Computed values

[LDA] CoPtCu (space group I4mm): magnetic moment per atom = 0.7 μ_B/atom
[HISS] GdTaO4 (space group P2/c), (010) surface, 10.9 Å film: magnetic moment per atom = 1.2 μ_B/atom